{"formula": "orthorhombic Y2CuAu", "sg": "Amm2, orthorhombic", "xc": "r²SCAN", "EFG tensor eigenvalue V_zz for Cu [×10²¹ V/m²]": 3.10, "electric field gradient asymmetry η at the copper nucleus": 0.88, "size of the Cu NMR quadrupolar coupling C_Q [MHz]": 16.5, "highest ν_NQR(Cu) [MHz]": 9.25}
{"formula": "tetragonal Hf4CoAg", "sg": "P4/mmm, tetragonal", "xc": "r²SCAN", "EFG tensor eigenvalue V_zz for Co [×10²¹ V/m²]": -1.52, "electric field gradient asymmetry η at the cobalt nucleus": 0.00, "size of the Co NMR quadrupolar coupling C_Q [MHz]": 15.5, "highest ν_NQR(Co) [MHz]": 3.32, "EFG tensor eigenvalue V_zz for Ag [×10²¹ V/m²]": -5.80, "electric field gradient asymmetry η at the silver nucleus": 0.00}
{"formula": "tetragonal SrNiGa6", "sg": "P4/mmm, tetragonal", "xc": "r²SCAN", "EFG tensor eigenvalue V_zz for Sr [×10²¹ V/m²]": 2.77, "electric field gradient asymmetry η at the strontium nucleus": 0.00, "size of the Sr NMR quadrupolar coupling C_Q [MHz]": 20.5, "highest ν_NQR(Sr) [MHz]": 3.41, "EFG tensor eigenvalue V_zz for Ni [×10²¹ V/m²]": -1.44, "electric field gradient asymmetry η at the nickel nucleus": 0.00}
{"formula": "Sc3PS2", "sg": "P-3m1", "xc": "r²SCAN", "EFG tensor eigenvalue V_zz for P [×10²¹ V/m²]": 0.35, "electric field gradient asymmetry η at the phosphorus nucleus": 0.00, "EFG tensor eigenvalue V_zz for S [×10²¹ V/m²]": -0.34, "electric field gradient asymmetry η at the sulfur nucleus": 0.00, "size of the S NMR quadrupolar coupling C_Q [MHz]": 0.564, "highest ν_NQR(S) [MHz]": 0.282}